Computed values

Calculations on a N–H defect pair (N$_\text{O}$–H$_\text{i}$) in cubic Y$_{2}$O$_{3}$ (charge 0, C1 symmetry, local vibrational mode: the 3rd highest of 3, a bend or wag of H across its bond to N) with r²SCAN yield a fraction of the mode's kinetic energy localized on the defect's H atom of 0.91, a fraction of the mode's kinetic energy localized on the defect's N atom of 0.04 and an angular deviation from ⟨110⟩ of the motion of the hydrogen atom in the defect of 2 degrees.
Calculations on Cd-site Sn in cadmium telluride CdTe (charge +2, atom: Cd with 4 Te at 2.81 to 2.96 Å, 4.7 Å from the defect) with PBEsol ΔSCF on r2SCAN geometries (remark: such values missed their lab check, which had only other elements) yield a Cd 3d core-level shift relative to the perfect crystal of 0.53 eV.
With PBEsol on HSE06 geometries, we obtain for Si-site Be in 3C-SiC (F$\bar{4}$3m, #216) (3C polytype, charge -1, spin 1/2, about C3v symmetry, nucleus: C with 1 Be at 1.82 Å and 3 Si at 1.85 to 1.86 Å, 3.22 Å from the atom with the most spin, mean of 3 alike) an isotropic ¹³C hyperfine coupling constant of 6.33 MHz, a b(¹³C) (where A∥ = a + 2b) of 4.53 MHz and an integrated spin magnetization in the atom's Voronoi volume of 0.042 electrons.
Calculations on subsurface interstitial N under the Ru(10-11) surface (the most weakly bound atom of an adsorbed layer of 10.6 N atoms/nm² (7 per cell), with the others left on the surface, most stable site 2.15 to 4.3 Å deep) with rev-vdW-DF2 (remark: this method missed its lab check on pure metals; reference state: metastable, as a structure with two adatoms bonded lies lower) yield a relative energy (on-surface nitrogen taken as zero) of 0.87 eV.
Calculations on a P-on-Ga antisite defect in gallium phosphide GaP (charge -1, spin 1/2, about C3v symmetry, nucleus: P with 1 P at 2.29 Å and 3 Ga at 2.35 to 2.36 Å, 2.29 Å from the atom with the most spin, mean of 3 alike) with DD-PBE0 on HSE06 geometries (remark: the isotropic part lacks core polarization) yield an isotropic hfcc a(³¹P) of 177 MHz and a b(³¹P) (A∥ = a + 2b) of 36.6 MHz.
With HISS, we obtain for a missing O atom with added F near the Al$_{2}$O$_{3}$-on-As-terminated-GaAs(001) interface (interface 1 (upper GaAs(001), As-terminated, against Al$_{2}$O$_{3}$) + 1.8 Å into a-Al$_{2}$O$_{3}$) (remark: one site in one model; includes a wider rearrangement of the stack; its depth differs with its charge; not checked against measurements) a binding energy E$_{b}$ referenced to an isolated F atom, positive for a bound state, with the defect charge unchanged at -1 of 6.49 eV, a F binding energy E$_{b}$ (free-atom reference, positive if bound, E$_{F}$ at GaAs midgap) of 5.62 eV and a F binding energy E$_{b}$ (free-atom reference, positive if bound, E$_{F}$ at the GaAs CBM) of 6.43 eV.
Calculations on a Zn atom (bonded to 4 O; to 5 O without the defect; 2.27 Å from the defect) at an O vacancy (charge 0; the missing O was bonded to 2 Ga and 1 Zn; nearest metals Ga at 1.4 Å, Ga at 1.6 Å, Zn at 2.3 Å, Ga at 2.8 Å and Ga at 3.2 Å) in amorphous Ga-Zn mixed oxide with a molar Ga-to-Zn ratio of 5:1 with r²SCAN (remark: not checked against measurements; a learned potential made the glass; with the core hole its sign may differ) yield an initial-state contribution to the Zn 1s binding energy shift from the average over Zn atoms in the defect-free film of 0.45 eV and a Zn 1s BE shift (initial state only, same atom, defective minus pristine) of 0.52 eV.
With DD-r2SCAN, we obtain for a Ga–O defect pair (Ga$_\text{Al}$–O$_\text{i}$) in corundum (Al$_{2}$O$_{3}$) (energetically preferred configuration in each charge state) (remark: not checked against measurements) a minimum principal component of the elastic dipole tensor for q = 0 (positive = expansive) of 13.7 eV, a second-largest principal component of the elastic dipole tensor for charge state 0 (positive if the defect expands the lattice) of 16.5 eV and a largest eigenvalue of the defect force-dipole tensor at charge 0 (positive when the defect expands the lattice) of 23.5 eV.
Calculations on Al-site P in aluminum nitride AlN (charge +2, C3v symmetry, atom: the defect's P, with 4 N as neighbours) with r²SCAN yield a largest eigenvalue of the on-site force-constant matrix (all other atoms held fixed) of 39.9 eV/Å², a second-largest eigenvalue of the single-atom Hessian (all other atoms frozen) of 39.9 eV/Å² and a minimum principal value of the onsite force-constant tensor Φ$_{ii}$ (all other atoms clamped) of 38.4 eV/Å².
Calculations on a surface W atom (bonded to H and 10 W, and to C of the adsorbate; level with the adsorbate-free surface's top heavy atom) beside intact adsorbed benzotriazole on adsorbate-free W(110) (adsorption density 0.88 nm⁻²) with PBEsol ΔSCF on r2SCAN+rVV10 geometries (remark: its lab check passed, but had no case like this) yield a BE(W 4f7/2) relative to the Fermi edge with single-line experimental calibration of 31.12 eV and a W 4f7/2 relative binding energy (substrate line set to zero) of -0.27 eV.
With optB86b-vdW on r2SCAN geometries, we obtain for vacancy-mediated Sc diffusion in Ir-Al compound IrAl (Pm$\bar{3}$m, #221) (occupying the Al lattice site, associated with a missing Al atom) (remark: the same calculation in r2SCAN missed its lab check) an E$_{a}$ for diffusion at constant c$_{v}$ of 2.99 eV.
With r²SCAN, we obtain for an O atom (bonded to 4 In; 3.57 Å from the defect) at interstitial H (charge -1; as a hydroxyl; nearest metals In at 2.5 Å, In at 2.6 Å, In at 2.8 Å, In at 2.9 Å and In at 3.0 Å) in amorphous In2O3 (remark: not checked against measurements; a learned potential made the glass; it may ionize in a larger cell; metals trap two of the electrons, and in HSE06 such forms are almost never as stable as charge +1; includes a lasting rearrangement of the glass; without the cell's charged background, about 0.2 eV higher per unit of positive charge; with the core hole its sign may differ) an initial-state contribution to the O 1s binding energy shift from the average over O atoms in the defect-free film of -0.18 eV and an O 1s BE shift (initial state only, same atom, defective minus pristine) of 0.07 eV.
With r2SCAN molecular dynamics, we obtain for a recoiling W atom in WSe2 (2H polytype, bonded to 6 Se, 150-atom cell at 0 K, at r2SCAN+rVV10's lattice, kicked along [-1 0.5 0.5 0.29], 24° from pointing at a bonded neighbour, on a line that passes 1.0 Å from the Se atom 2.3 Å ahead) a peak kinetic energy of the most energetic secondary recoil for a primary recoil of 6.91 eV of 2.4 eV, a peak kinetic energy of the most energetic secondary recoil for a primary recoil of 9.95 eV of 3.6 eV, a peak kinetic energy of the most energetic secondary recoil for a primary recoil of 14.3 eV of 5.5 eV, a peak kinetic energy of the most energetic secondary recoil for a primary recoil of 17.2 eV of 6.8 eV, a peak kinetic energy of the most energetic secondary recoil for a primary recoil of 20.6 eV of 8.3 eV and a peak kinetic energy of the most energetic secondary recoil for a primary recoil of 24.8 eV of 10.3 eV.
Calculations on SiH2(NHtBu)2 adsorbed on bare rutile TiO2(110) (coverage 0.65 per nm², reacted: its Si on 1 O, rearranged, and in the adsorbate 1 Si-H bond opened and 1 N-H bond formed) with RPBE-D3//r2SCAN+rVV10 (remark: not checked against measurements; electrons probably enter the slab's conduction band, so it's sensitive to the cell and method; depends on the slab's thickness; other products may be lower) yield a reactive chemisorption energy, gas-phase reference (negative = exothermic) of -2.49 eV.
Calculations on a Zn atom (bonded to 4 O; 2.46 Å from the defect) at interstitial H (charge -1; as a hydroxyl; nearest metals Zn at 2.5 Å, In at 2.5 Å, Zn at 2.5 Å, In at 2.9 Å and Zn at 3.1 Å) in amorphous In-Zn mixed oxide with a molar In-to-Zn ratio of 2:1 with r²SCAN (remark: not checked against measurements; a learned potential made the glass; it may ionize in a larger cell; metals trap two of the electrons, and in HSE06 such forms are almost never as stable as charge +1; without the cell's charged background, about 0.2 eV higher per unit of positive charge; with the core hole its sign may differ) yield an initial-state contribution to the Zn 1s binding energy shift from the average over Zn atoms in the defect-free film of -0.38 eV and a Zn 1s BE shift (initial state only, same atom, defective minus pristine) of 0.17 eV.
With LDA, we obtain for (Zn, Zr)-codoped w-AlN with Zn on 16.7% and Zr on 16.7% of cation sites ((0001) film biaxially strained by +1%, one Al$_{32}$Zn$_{8}$Zr$_{8}$N$_{48}$ SQS, P reversal in 48 f.u., lowest path found, path unconstrained) (remark: not checked against measurements) a ferroelectric switching barrier of 63.7 meV per formula unit.
Calculations on a Zn atom (neighbours O at 1.92, 1.94, 1.99 and 2.05 Å; nearest metal Zn at 2.72 Å; 4.99 Å from the defect) at an O vacancy holding one H (charge 0; as H on metal; the missing O was bonded to 1 Ga and 3 Zn; nearest metals Ga at 1.7 Å, Zn at 2.0 Å, Zn at 2.8 Å, Zn at 3.1 Å and Ga at 3.5 Å) in amorphous Ga-Zn mixed oxide with a molar Ga-to-Zn ratio of 1:2 with LAK on r2SCAN geometries (remark: a learned potential made the glass; the structure isn't a minimum in HSE06; it may ionize in a larger cell; this form is never the stable one in HSE06) yield a l = 0 component of the spin population in the atom's PAW augmentation sphere of 0.004 electrons, a p contribution to the atom's net spin in its projector augmented-wave (PAW) sphere of 0.001 electrons and a d-projected spin population within the atomic PAW sphere of 0.001 electrons.
Calculations on the reaction Ge-Ge + HCl → Ge-Cl + H-Ge of one molecule with one Ge-Ge bond in non-crystalline GeSe (at one 2.52 Å bond picked as typical, with the attacked Ge bonded to 4 Ge, and the leaving Ge to 2 Se and 2 Ge at angles of 85°, 114° and 120° to the bond) with r2SCAN+rVV10 (remark: not checked against measurements; a learned potential made the glass) yield a pre-reactive complex energy relative to the separated reactants (free molecule and empty glass) of 0.54 eV.
Calculations on the homogeneous gas-phase silylation step Ga(CH$_{3}$)$_{3}$ + Si$_{2}$Cl$_{6}$ → Ga(SiCl$_{3}$)(CH$_{3}$)$_{2}$ + SiCl$_{3}$CH$_{3}$ with PBE0-D3(BJ)//ωB97X-D3(BJ) (remark: not checked against measurements) yield a ΔH$_{rxn}$ at 298 K of -56.8 kJ mol⁻¹.
Calculations on an O atom (neighbours Ga at 1.86 Å (which has 4 O), Ga at 1.89 Å (4 O), Ga at 2.00 Å (4 O); 2.62 Å from the defect) at an O vacancy (charge +1; the missing O was bonded to 2 Ga and 1 Zn; nearest metals Ga at 1.6 Å, Zn at 1.8 Å, Ga at 3.1 Å, Zn at 3.3 Å and Ga at 3.5 Å) in amorphous Ga-Zn mixed oxide with a molar Ga-to-Zn ratio of 2:1 with HSE06 on r2SCAN geometries (remark: a learned potential made the glass; this form is never the stable one in HSE06) yield a l = 0 component of the spin population in the atom's PAW augmentation sphere of 0.010 electrons and a p contribution to the atom's net spin in its projector augmented-wave (PAW) sphere of 0.033 electrons.
With r2SCAN+rVV10, we obtain for the band of the Si-Cl stretch of Cl bonded to Si (2 modes per cell) at the reacting site after the step HfCl3* → HfCl2* + Cl* (earlier: HfCl4 dissociates at its bond to Cl) on clean p(2×2)-reconstructed Si(100) surface with asymmetric dimers (1.2 nm² supercell) (remark: the product may have lower forms) a lowest harmonic frequency in the band of 524 cm^-1 and a ν̃_harm of the band's highest-wavenumber component of 532 cm^-1.
With HSE06 on r2SCAN geometries, we obtain for an In atom (bonded to 5 O; to 6 O without the defect; 2.55 Å from the defect) at an O vacancy with one H 3.9 Å away (charge -1; as H on metal; the missing O was bonded to 1 In and 3 Zn; the metals nearest to the vacant site are In at 1.7 Å, Zn at 1.8 Å, In at 2.4 Å, In at 2.5 Å and Zn at 3.2 Å) in amorphous In-Zn oxide (In:Zn = 1:2) (remark: such values missed their lab check, which had only other elements; a learned potential made the glass; it may ionize in a larger cell; metals trap two of the electrons, and in HSE06 such forms are almost never as stable as charge +1; includes a lasting rearrangement of the glass) a QCC C_Q for In-115 of 271 MHz.
Calculations on HCO adsorbed on Al/Ru-terminated RuAl(110) with rev-vdW-DF2 yield a net Bader charge of the adsorbate of -0.95 e, a ΔΦ$_{ads}$ at an area of 1.01 nm² per adsorbate of 0.00 eV and a highest-frequency harmonic mode of the adsorbate of 2921 cm^-1.
Calculations on Zn-site Ce in ordered Mg$_{0.5}$Zn$_{0.5}$O (Pmc2$_{1}$, #26) (ordered alloy) with r2SCAN with HSE06 band edges (remark: an unsure finite-size correction; not checked against measurements) yield a no-phonon line energy for hole trapping by the defect in charge state +1 of 2.09 eV, a Franck-Condon shift d$_{FC}$ for capture of a hole by a center of charge +1 of 0.81 eV, a mean energy of the phonons coupled to hole capture by a centre of charge +1 of 66 meV, a lower limit of the Huang-Rhys parameter for hole capture at q = +1 of 12.3, a classical barrier for nonradiative hole capture in charge state +1 of 0.51 eV and a 300 K emission peak width (FWHM) for capture of a VBM hole by the +1 charge state of 0.59 eV.